First-principles data

formula	space group	case	theory	remark	result	experiment
2-atom gold cluster supported on monolayer PtSe2 in the 1T phase	-	lowest-energy isomer identified, without surface reaction	r2SCAN+rVV10	this method missed its lab check	binding energy per atom against isolated adatoms (positive if bound) 0.47 eV; energy to detach one atom as an isolated adatom 0.93 eV; energy per atom relative to the bulk metal 1.80 eV; binding energy per atom against free atoms (positive if bound) 2.02 eV	-
homogeneous gas reaction in which Ir(CH2CHCH2)(CO)3 oxidatively adds CH3OH to afford IrH(CH2CHCH2)(CH3O)(CO)3	-	-	ωB97M-V//ωB97X-D3(BJ)	-	Eckart tunneling factor at the highest transition state (100 °C) 5.2; Eckart tunneling factor at the highest transition state (200 °C) 2.5; Eckart tunneling factor at the highest transition state (300 °C) 1.8; Eckart tunneling factor at the highest transition state (400 °C) 1.5	-
bare Pt(111) following bromine adsorption, 5.0 × 10¹⁴ cm⁻² Br added	-	0.80 nm² supercell	r2SCAN+rVV10	r2SCAN+rVV10's magnetism here may be an artefact; this method missed its lab check on level shifts	change in work function from the unmodified surface -0.79 eV	-
TiC	Fm-3m	F trapped at a vacancy of C, F next to 6 Ti, including the vacancy's formation, F taken from F2 gas, removed C referred to the pure element	r2SCAN+rVV10 on rescaled r2SCAN geometries	not checked against measurements	solution energy (without zero-point energy) -3.83 eV; solution energy (with zero-point energy from r2SCAN) -3.81 eV	-
bare (010) face of beta-Ga2O3	-	Al atom (in CH3AlCl; bonded to C and Cl, and to 2 O of the surface) of reacted AlMe2Cl (split into CH3AlCl (on Ga and O) and CH3 (on Ga)), surface coverage 0.73 nm⁻²	PBEsol ΔSCF on r2SCAN+rVV10 geometries	not checked against measurements; the surface is metastable, as it has a lower form; other products may be lower	core-level Al 2p3/2 binding-energy shift (relative to Al bonded to 2 C and Cl in gaseous AlMe2Cl) -0.50 eV	-
V_Ge near the interface of HfO2 over SiO2 on Si0.75Ge0.25(001) biaxially strained to Si	-	Si0.75Ge0.25 side of interface 4, 1.7 Å in, lower Si0.75Ge0.25 (001) face against SiO2, 4 Si first neighbours	HSE06	one site in one model; the defect moves or rebonds away from this site; its rebonding leaves an atom further out short of a bond	net spin moment (charge state +2) 0.00 μB; shortest distance across the vacancy, Si-Si (charge state +2) 2.31 Å; largest Hirshfeld spin of one atom, on Ge (charge state +2) -0.18 μB	-
a-In–Ga–Zn–O with cation ratio In:Ga:Zn = 4:1:1	-	O atom (bonded to 2 In and 1 Ga; 3.09 Å from the defect) at an O vacancy (charge +2; the missing O was bonded to 2 In and 1 Zn; nearest metals In at 2.3 Å, Zn at 2.4 Å, In at 2.6 Å, Zn at 2.9 Å and In at 3.1 Å)	HSE06 on r2SCAN geometries	such values missed their lab check; a learned potential made the glass	quadrupole coupling C_Q of ¹⁷O 5.10 MHz	-
initially bare Cu(110), then modified (added Cl: 11.2 per nm²)	-	recoil ejection of Cu from the surface, kick along the outward normal to the Cu atom, which has 3 Cu-Cu and 3 Cu-Cl bonds to the surface and lies 0.84 Å below the highest atom, 0.72 nm² cell at 0 K, one trajectory after a recoil of 4.862 eV	r2SCAN molecular dynamics	-	gain in potential energy (at 14.69 fs) 0.33 eV; gain in potential energy (at 27.08 fs) 0.76 eV; gain in potential energy (at 43.12 fs) 1.48 eV; gain in potential energy (at 61.64 fs) 2.34 eV; gain in potential energy (at 80.74 fs) 2.96 eV; gain in potential energy (at 116.18 fs) 3.23 eV	-
InGaZnO4 (amorphous)	-	O atom (neighbours Zn at 1.96 Å (which has 5 O), In at 2.12 Å (4 O), In at 2.16 Å (5 O), In at 2.36 Å (7 O); 3.14 Å from the defect) at an O vacancy holding one H (charge 0; as H on metal; the missing O was bonded to 2 In and 1 Zn; nearest metals In at 2.0 Å, In at 2.0 Å, Zn at 2.2 Å, Ga at 2.9 Å and Ga at 3.0 Å)	LAK on r2SCAN geometries	a learned potential made the glass; it may ionize in a larger cell; this form is never the stable one in HSE06	net s spin on the atom (in its PAW sphere) 0.009 electrons; net p spin on the atom (in its PAW sphere) 0.066 electrons	-
amorphous Ga-Zn oxide (Ga:Zn = 1:2)	-	O atom (bonded to 1 Ga and 3 Zn; 2.64 Å from the defect) at interstitial H (charge +1; as a hydroxyl; nearest metals Ga at 2.2 Å, Ga at 2.4 Å, Zn at 2.5 Å, Zn at 2.7 Å and Zn at 2.9 Å)	r²SCAN	not checked against measurements; a learned potential made the glass; without the cell's charged background, about 0.2 eV higher per unit of positive charge; with the core hole its sign may differ	initial-state O 1s binding-energy shift (relative to its element's mean in the defect-free film) -0.10 eV; initial-state O 1s binding-energy shift (relative to the same atom without the defect) 0.12 eV	-
ZrSiO4	I4_1/amd, no. 141	fluorine–fluorine complex (F_O–F_O), charge +1, spin 1/2, about C2 symmetry, nucleus: O with 1 Si at 1.61 Å and 2 Zr at 2.14 to 2.20 Å, 2.14 Å from the atom with the most spin, mean of 2 alike	HSE06	this charge is never the stable one	principal ¹⁷O hyperfine value (smallest in size) 0.15 MHz; principal ¹⁷O hyperfine value (middle in size) 9.01 MHz; principal ¹⁷O hyperfine value (largest in size) 9.33 MHz; core-polarization part of the isotropic ¹⁷O hyperfine coupling 1.47 MHz	-
wurtzite ZnO	P6_3mc, no. 186	osmium on the zinc site, total spin moment of 2 μB in the +2 charge state and 3 μB in the +1 charge state, with a metastable structure in the +2 charge state	r2SCAN + one-dimensional multiphonon theory with HSE06 coupling	a lower electronic state was found; the spin is unsure; from an extrapolated curve; other routes probably dominate; such values missed their lab check badly, and real capture can be far faster	direct multiphonon capture cross-section at 300 K (electron capture at charge +2) 3.8e-17 cm²	-
N2H4 on (111)-oriented rhodium with a preadsorbed MeCp density of 1.9 × 10¹⁴ cm⁻²	-	supercell area of 1.57 nm²	optB88-vdW//rev-vdW-DF2	the same calculation in rev-vdW-DF2 missed its lab check on clean surfaces	adsorption energy (negative if bound) -1.18 eV	-
rearranged form of amorphous Al2O3 with F	-	one impact of a neutral 5 eV H atom, incident along the normal, aimed at a point 0.1 Å from the highest Al atom, on a line that passes 0.84 Å from F 1.3 Å above the top and 0.10 Å from Al at the top, slab at 0 K, depths below the host's highest atom, negative above it	r2SCAN molecular dynamics	one trajectory, not a mean; a learned potential made the glass	kinetic energy of the projectile (at 0.3 fs) 5.01 eV; kinetic energy of the projectile (at 2.3 fs) 4.99 eV; kinetic energy of the projectile (at 4.4 fs) 4.76 eV; kinetic energy of the projectile (at 6.5 fs) 3.99 eV; kinetic energy of the projectile (at 9.1 fs) 2.78 eV; kinetic energy of the projectile (at 11.4 fs) 2.31 eV	-
the aqueous cleavage of the Sn-O bond of Sn(OH)3-OSn(OH)3 (a cluster model of SnO2) by HO2⁻ (keeping its O-O bond)	-	3 further explicit waters, etchant at 1 mol/L, a path on which the metal first binds the new group	PBE0-D3(BJ)/SMD//B3LYP-D4	this method missed its lab check; rough, as its top isn't a saddle; the metal has fewer neighbors than in many solids, so may react far more easily than its film; the metal may hold too few waters; ωB97M-V's barriers on metals are below measured ones; forms with a further bridge, which can be much lower, were left out	log10 of the Eyring rate per bond in s⁻¹ (25 °C, 1 mol/L of etchant) 5.8	-
m-HfO2	-	hydrogen–tungsten complex (H_i–W_Hf), charge -1, spin 1, about C1 symmetry, nucleus: O with 1 W at 2.01 Å and 2 Hf at 2.01 to 2.08 Å, 2.01 Å from the atom with the most spin	PBEsol on HSE06 geometries	-	isotropic ¹⁷O hyperfine coupling a -0.24 MHz; axial ¹⁷O hyperfine coupling b (A∥ = a + 2b) 2.65 MHz; quadrupole coupling eQVzz/h of ¹⁷O -1.85 MHz; net spin on the atom (in its Voronoi cell) 0.099 electrons	-
Co/1T-PtS2 monolayer (single adatom)	-	-	PBEsol	the same calculation in r2SCAN+rVV10 missed its lab check on barriers	hopping diffusion barrier in the easiest direction 0.338 eV	-
gas-phase dissociation Te(NH2)(NHtBu)⁻ → Te(NH2) + NHtBu⁻	-	-	ωB97M-V//ωB97X-D3(BJ)	not checked against measurements	dissociation energy at 0 K 1.62 eV	-
the aqueous cleavage of the Si-Si bond of Si(SiH3)(OH)2-SiH3 (a cluster model of silicon) by OH⁻	-	no further explicit waters, etchant at 1 mol/L, associative path	ωB97M-V/SMD//B3LYP-D4	this method missed its lab check; the change with temperature is unreliable; with so few waters the barrier may be far off	Gibbs energy barrier at 80 °C (largest rise from the reactants or any minimum reached first) 53.6 kJ/mol; log10 of the Eyring rate per bond in s⁻¹ (80 °C, 1 mol/L of etchant) 4.9	-
TiSi2	Cmcm, no. 63	cleavage along the (011) plane, C49-type structure, axes a < c < b, cut along a corrugated surface whose sides mesh by 0.40 Å, Si terminating both sides	r²SCAN	not checked against measurements; this cut was chosen for its relaxed work, and a flat one may break fewer bonds	rigid work of separation (both faces together, unrelaxed) 3.70 J/m²; peak traction (in rigid separation) 33.7 GPa; opening at the peak traction 0.6 Å; rigid work of separation per broken bond 0.63 eV	-
Ge–Ge bond breaking in Ge(OGeH3)(GeH3)2–GeH3 by OH⁻ in aqueous medium, a molecular model of germanium covered by its native oxide	-	explicit solvation by 3 extra waters, 1 molar etchant, direct channel, not via an adduct	ωB97M-V/SMD//B3LYP-D4	this method missed its lab check; a structure keeps a stray imaginary mode	electronic energy of the intermediate relative to the separated reactants (with the bond broken and a new group on the center) -11.1 kJ/mol	-
reaction MoH2Cp2* → MoH2(Cp)* + (Cp)* on Mo(110) precovered with 11.4 NH per nm²	-	supercell area of 1.75 nm²	r2SCAN+rVV10//rev-vdW-DF2	the same calculation in rev-vdW-DF2 missed its lab check on clean surfaces' barriers	energy of the transition state relative to the gas-phase reactant 0.92 eV	-
SiC	P6_3mc, no. 186	C recoil, polytype 4H, PKA site: one of the inequivalent sites, coordination: 4 Si, cell: 192 atoms, 0 K, recoil angle: ~3° to [0001] and 68° to a bonded neighbor's direction, impact parameter: 0.2 Å to Si at 3.1 Å along the recoil axis, recoil energy: 97.2 eV, one trajectory	PBEsol on r2SCAN geometries	not checked against measurements	potential energy over the perfect crystal's (at the trajectory's highest frame) 68.94 eV	-
W(855) surface	Im-3m, no. 229	unreconstructed (211) vicinal	RPBE on rescaled PBEsol geometries	not checked against measurements	work function 4.08 eV	W (bcc, Im-3m): work function = 4.55 eV
a-In-Y-O (In:Y = 5:1) containing an H_i defect	-	mean over sites, Fermi level at the conduction band minimum, against ½H2	r²SCAN	a learned potential made the glass; not checked against measurements	formation energy (charge +1) -0.82 eV; formation energy (charge -1, counting only the hydride at -1) 1.20 eV	-
partially F-terminated AlN(0001) (three F to every four top Al atoms)	-	C atom (bonded to 3 H and Ga) of intact adsorbed GaMe3, surface coverage 1.00 nm⁻²	PBEsol ΔSCF on r2SCAN+rVV10 geometries	its lab check passed, but had no case like this; the slab has an unscreened polarization field; the slab's own field lowers the top's lines by roughly 0.55 eV against the substrate's; at best metastable, as a reacted form is lower; a bond of the surface opens	core-level C 1s binding energy (from the vacuum level of the adsorbate-free surface, calibrated to one measured line) 289.66 eV	-
amorphous In-Ga mixed oxide with a molar In-to-Ga ratio of 1:2	-	O atom (neighbours Ga at 1.82 Å (which has 4 O), Ga at 1.94 Å (5 O), Ga at 1.96 Å (5 O); 2.17 Å from the defect) at an O vacancy (charge +2; the missing O was bonded to 2 In and 1 Ga; nearest metals Ga at 2.1 Å, In at 2.2 Å, In at 2.4 Å, Ga at 2.9 Å and Ga at 3.4 Å)	LAK ΔSCF on r2SCAN geometries	not checked against measurements; a learned potential made the glass; without the cell's charged background, about 0.2 eV higher per unit of positive charge	core-level O 1s binding-energy shift (relative to its element's mean in the defect-free film) 0.30 eV	-
amorphous In-Ga mixed oxide with a molar In-to-Ga ratio of 3:1	-	O atom (bonded to 2 In and 1 Ga; 3.60 Å from the defect) at an O vacancy (charge +2; the missing O was bonded to 3 In and 1 Ga; nearest metals In at 2.1 Å, In at 2.2 Å, In at 2.6 Å, Ga at 2.6 Å and In at 3.6 Å)	r²SCAN	such values missed their lab check; a learned potential made the glass	quadrupole coupling C_Q of ¹⁷O 3.83 MHz; field-gradient asymmetry η 0.45	-
isolated slab with 6 metal-atom layers built from bulk P42/nmc Hf0.5Zr0.5O2 in the (101) orientation	-	indexed on a 3.6 × 3.6 × 5.2 Å cell, Hf and Zr in alternate planes, with 2 H2O taken up on each face, doped with 1 La for Hf and 1 interstitial H per 45 Å² cell, dopants in the second cation layer at the face with the higher vacuum level before doping	PBEsol on r2SCAN+rVV10 geometries	the same calculation in r2SCAN+rVV10 missed its lab check	segregation energy from the film's middle (negative if favorable) -0.581 eV per La	-
SiHCl3(ads) → SiCl3(ads) + H(ads) on TaSi2(10-12) (Si termination, Br precoverage 7.9 nm⁻²)	-	supercell area of 1.53 nm²	RPBE//rev-vdW-DF2	the layer has a lower arrangement that the search missed; the barrier may be too high, as the path starts above the reactants' lowest state; the surface itself rearranges; the layer rearranges into a higher form than its reference, and a lower one may exist; may include a further rebuilding of the surface	energy of the transition state relative to the gas-phase reactant 3.11 eV	-
clean GaSb(110) slab	-	etch step (*Sb)2(*SbH)GaCl → the surface without it + GaCl(g) (GaCl leaving; once the site has reacted with 1 HCl), 1.58 nm² supercell	RPBE//r2SCAN+rVV10	not checked against measurements; it's only for a move to another site	reaction energy (to the adsorbed products, before desorption) 0.54 eV	-
HF-covered tetragonal SrTiO3(001), TiO2-terminated, at 5.0 HF per nm², starting from the bare surface	-	removal of one surface atom as SrF2(g), 1.21 nm² supercell	HSE06//r2SCAN+rVV10	not checked against measurements; a rebuilt layer, which a real surface needn't reach; an upper bound	removal energy (at the easiest site found, with any ligands taken from the surface) 4.71 eV	-